DFT results

Rb6V2O7(O2) (P2_1) by r²SCAN => magnetic moment per atom 0.00 μ_B/atom
Hf4AsN4Te (P2/c) by r²SCAN => bulk modulus 155 GPa
Ag4Ir4O13 (F-43m) by r²SCAN (remark: the magnetic order is undecided) => magnetic moment per atom 0.01 μ_B/atom
BaSrAl2Ge2N6 (Pmc21) by HSE => volume per atom 13.4 A^3/atom
(001) thorium oxytelluride surface (P4/nmm) by r²SCAN => ionization potential (IP) 5.84 eV
rutile-type zirconium dioxide by r²SCAN => modulus of elasticity in shear 99 GPa, E 257 GPa; vs measured: ZrO2 (baddeleyite, P21/c): shear modulus = 97 GPa; ZrO2 (phase not stated): Young's modulus = 190 GPa (298 K)
BaSrBi6 (Cm) by r2SCAN+rVV10 => density 8.52 g/cm³, energy relative to competing phases 33 meV atom⁻¹, atomization energy per atom 2.96 eV atom⁻¹, DOS at the Fermi level 0.23 per eV per atom
Zn3Al2P4 (P-42c) by r²SCAN => volume per atom 19.0 A^3/atom